DFT results

NaNiMn12Fe3W6O36 [P1, No. 1] | r2SCAN+U | energy of the FM state above the lowest magnetic order (collinear or noncollinear): 70 meV per magnetic atom
Rb2SnO2S [Cmcm, No. 63] | r2SCAN+rVV10 | shear modulus of elasticity: 22 GPa | E-modulus: 54 GPa
NiVTeS3 [P3, No. 143] | r2SCAN+rVV10 (remark: the magnetic order is undecided) | maximum on-site magnetic moment: 1.08 Bohr magnetons | magnetization: 0.12 T | absolute DOS spin polarization at E_F: 61 % | energy change from FM to the most stable non-FM ordering: 0.0 meV per magnetic atom
NiPd2Se [Cmcm, No. 63] | DFT-r2SCAN | net magnetization: 0.0 μB/atom